CdZnTeSe (space group No. 24)
functional: r2SCAN+rVV10 and r2SCAN
vibrational frequency with the highest IR intensity: 189 cm^-1
maximum IR mode intensity: 95.8 km/mol
combined IR intensity of all vibrational modes: 617 km/mol
highest polar LO phonon frequency: 218 cm^-1

Fe5Si3O12 (space group No. 9)
functional: r2SCAN+U and HSE06
vibrational frequency with the highest IR intensity: 835 cm^-1
maximum IR mode intensity: 1609 km/mol
combined IR intensity of all vibrational modes: 16613 km/mol
highest polar LO phonon frequency: 1013 cm^-1

Na2AgAs (space group Cmcm)
functional: r2SCAN
vibrational frequency with the highest IR intensity: 179 cm^-1
maximum IR mode intensity: 135 km/mol
combined IR intensity of all vibrational modes: 665 km/mol
highest polar LO phonon frequency: 255 cm^-1

La2SF4 (space group No. 166)
functional: r2SCAN
vibrational frequency with the highest IR intensity: 181 cm^-1
maximum IR mode intensity: 1048 km/mol
combined IR intensity of all vibrational modes: 2872 km/mol
highest polar LO phonon frequency: 429 cm^-1

Mn2FeCr3O8 (space group R-3m)
functional: r2SCAN+U and HSE06
vibrational frequency with the highest IR intensity: 451 cm^-1
maximum IR mode intensity: 3369 km/mol
combined IR intensity of all vibrational modes: 9601 km/mol
highest polar LO phonon frequency: 685 cm^-1

Lu2Si2O7 (space group No. 12)
functional: r2SCAN
vibrational frequency with the highest IR intensity: 911 cm^-1
maximum IR mode intensity: 2068 km/mol
combined IR intensity of all vibrational modes: 8929 km/mol
highest polar LO phonon frequency: 1172 cm^-1

Ba3Cu2O5 (space group No. 71)
functional: r2SCAN and HSE06
vibrational frequency with the highest IR intensity: 274 cm^-1
maximum IR mode intensity: 1173 km/mol
combined IR intensity of all vibrational modes: 6359 km/mol
highest polar LO phonon frequency: 569 cm^-1

ZnMnGa4Se8 (space group No. 5)
functional: r2SCAN+rVV10 and PBEsol+U
vibrational frequency with the highest IR intensity: 237 cm^-1
maximum IR mode intensity: 462 km/mol
combined IR intensity of all vibrational modes: 2645 km/mol
highest polar LO phonon frequency: 272 cm^-1

Rb2NaErF6 (space group No. 225)
functional: r2SCAN
vibrational frequency with the highest IR intensity: 416 cm^-1
maximum IR mode intensity: 855 km/mol
combined IR intensity of all vibrational modes: 1743 km/mol
highest polar LO phonon frequency: 475 cm^-1

Mg2Mn3O8 (space group No. 166)
functional: r2SCAN+U and HSE06
vibrational frequency with the highest IR intensity: 470 cm^-1
maximum IR mode intensity: 6892 km/mol
combined IR intensity of all vibrational modes: 11811 km/mol
highest polar LO phonon frequency: 739 cm^-1

Mn2(PO4)Cl (space group No. 33)
functional: r2SCAN+U and HSE06
vibrational frequency with the highest IR intensity: 1018 cm^-1
maximum IR mode intensity: 804 km/mol
combined IR intensity of all vibrational modes: 4486 km/mol
highest polar LO phonon frequency: 1104 cm^-1

ZnO (space group R3m)
functional: r2SCAN
vibrational frequency with the highest IR intensity: 395 cm^-1
maximum IR mode intensity: 666 km/mol
combined IR intensity of all vibrational modes: 1011 km/mol
highest polar LO phonon frequency: 564 cm^-1
measured: ZnO (wurtzite, P63mc): zone-centre LO phonon 580 cm⁻¹ (A1, bulk)

Ag2HgI4 (space group No. 82)
functional: r2SCAN+rVV10 and r2SCAN
vibrational frequency with the highest IR intensity: 98 cm^-1
maximum IR mode intensity: 135 km/mol
combined IR intensity of all vibrational modes: 340 km/mol
highest polar LO phonon frequency: 134 cm^-1

SrTaSbO6 (space group No. 163)
functional: r2SCAN
vibrational frequency with the highest IR intensity: 462 cm^-1
maximum IR mode intensity: 3125 km/mol
combined IR intensity of all vibrational modes: 7280 km/mol
highest polar LO phonon frequency: 703 cm^-1

SrAl4O7 (space group No. 31)
functional: r2SCAN
vibrational frequency with the highest IR intensity: 873 cm^-1
maximum IR mode intensity: 1174 km/mol
combined IR intensity of all vibrational modes: 7249 km/mol
highest polar LO phonon frequency: 978 cm^-1

CaGe(BO3)2 (space group No. 148)
functional: r2SCAN
vibrational frequency with the highest IR intensity: 1246 cm^-1
maximum IR mode intensity: 5186 km/mol
combined IR intensity of all vibrational modes: 8461 km/mol
highest polar LO phonon frequency: 1413 cm^-1

Sr2Fe2O5 (space group No. 46)
functional: r2SCAN+U and HSE06
vibrational frequency with the highest IR intensity: 302 cm^-1
maximum IR mode intensity: 917 km/mol
combined IR intensity of all vibrational modes: 7732 km/mol
highest polar LO phonon frequency: 715 cm^-1

K2HgO2 (space group No. 139)
functional: r2SCAN
vibrational frequency with the highest IR intensity: 617 cm^-1
maximum IR mode intensity: 734 km/mol
combined IR intensity of all vibrational modes: 1305 km/mol
highest polar LO phonon frequency: 696 cm^-1

Mg2ZnTeO6 (space group No. 146)
functional: r2SCAN
vibrational frequency with the highest IR intensity: 513 cm^-1
maximum IR mode intensity: 1411 km/mol
combined IR intensity of all vibrational modes: 6141 km/mol
highest polar LO phonon frequency: 749 cm^-1

MgVO3 (space group No. 63)
functional: PBEsol+U
vibrational frequency with the highest IR intensity: 524 cm^-1
maximum IR mode intensity: 1183 km/mol
combined IR intensity of all vibrational modes: 3364 km/mol
highest polar LO phonon frequency: 1062 cm^-1

BiIn3S6 (space group No. 11)
functional: r2SCAN+rVV10 and r2SCAN
vibrational frequency with the highest IR intensity: 99 cm^-1
maximum IR mode intensity: 1555 km/mol
combined IR intensity of all vibrational modes: 5571 km/mol
highest polar LO phonon frequency: 353 cm^-1

Ca2RuH6 (space group No. 225)
functional: r2SCAN
vibrational frequency with the highest IR intensity: 1593 cm^-1
maximum IR mode intensity: 4115 km/mol
combined IR intensity of all vibrational modes: 5319 km/mol
highest polar LO phonon frequency: 1647 cm^-1

MgZnSe2 (space group No. 26)
functional: r2SCAN+rVV10 and r2SCAN
vibrational frequency with the highest IR intensity: 289 cm^-1
maximum IR mode intensity: 167 km/mol
combined IR intensity of all vibrational modes: 922 km/mol
highest polar LO phonon frequency: 336 cm^-1

WMoTe2Se2 (space group No. 187)
functional: r2SCAN+rVV10 and r2SCAN
vibrational frequency with the highest IR intensity: 242 cm^-1
maximum IR mode intensity: 295 km/mol
combined IR intensity of all vibrational modes: 335 km/mol
highest polar LO phonon frequency: 297 cm^-1

C5H9ErN2O8 (space group No. 20)
functional: r2SCAN+rVV10 and r2SCAN
vibrational frequency with the highest IR intensity: 3459 cm^-1
maximum IR mode intensity: 1640 km/mol
combined IR intensity of all vibrational modes: 14428 km/mol
highest polar LO phonon frequency: 3478 cm^-1

BiGaO3 (space group No. 54)
functional: r2SCAN
vibrational frequency with the highest IR intensity: 342 cm^-1
maximum IR mode intensity: 1044 km/mol
combined IR intensity of all vibrational modes: 4284 km/mol
highest polar LO phonon frequency: 727 cm^-1

Mg4Nb2O9 (space group P-3c1)
functional: r2SCAN
vibrational frequency with the highest IR intensity: 612 cm^-1
maximum IR mode intensity: 2975 km/mol
combined IR intensity of all vibrational modes: 13654 km/mol
highest polar LO phonon frequency: 809 cm^-1

Na2Cd(PO4)F (space group No. 62)
functional: r2SCAN
vibrational frequency with the highest IR intensity: 1036 cm^-1
maximum IR mode intensity: 992 km/mol
combined IR intensity of all vibrational modes: 3982 km/mol
highest polar LO phonon frequency: 1126 cm^-1

NaAgF4 (space group No. 140)
functional: r2SCAN
vibrational frequency with the highest IR intensity: 571 cm^-1
maximum IR mode intensity: 318 km/mol
combined IR intensity of all vibrational modes: 908 km/mol
highest polar LO phonon frequency: 621 cm^-1

BaGa2O4 (space group No. 36)
functional: r2SCAN
vibrational frequency with the highest IR intensity: 654 cm^-1
maximum IR mode intensity: 487 km/mol
combined IR intensity of all vibrational modes: 3821 km/mol
highest polar LO phonon frequency: 834 cm^-1

Tl2B12H12 (space group No. 202)
functional: r2SCAN
vibrational frequency with the highest IR intensity: 2535 cm^-1
maximum IR mode intensity: 4530 km/mol
combined IR intensity of all vibrational modes: 5850 km/mol
highest polar LO phonon frequency: 2551 cm^-1

CsC2N5 (space group No. 15)
functional: r2SCAN
vibrational frequency with the highest IR intensity: 2296 cm^-1
maximum IR mode intensity: 204 km/mol
combined IR intensity of all vibrational modes: 487 km/mol
highest polar LO phonon frequency: 2301 cm^-1